[r²SCAN+D3(BJ)] CaTlTeI, S substituting for I in a sheet, 1 in 9 (remark: doubtful): EA = 6.0 eV
[HISS] ZrS2Br2, chlorine substitutional on bromine (Cl_Br) in a sheet, doped with 6.25% chlorine (remark: doubtful: the result may have an error that comes from the set-up or the analysis): EA = 4.3 eV
[HSEsol] Ag2PdF4, (010) thin film, approximately 9 Å thick, indexed in the ordered unit cell, with Cl on the outermost F sites: EA = 4.1 eV
[r²SCAN+D3(BJ)] Ca2CdO3 (Immm), (001) surface, 5.0 Å film: EA = 1.9 eV
[GGA-PBEsol] RbInP(010) (C2/m), d_slab = 8.3 Å: EA = 2.1 eV
[GGA-PBEsol] VHfTaO6(100) (P4_2nm), d_slab = 4.7 Å: EA = 4.2 eV
[HSE06 hybrid DFT] Y2VAsO8(100) (I-4m2), d_slab = 3.5 Å: EA = 2.9 eV
[GGA-PBEsol] K2LiInAs2(110) (Cmce), d_slab = 14.8 Å: EA = 3.0 eV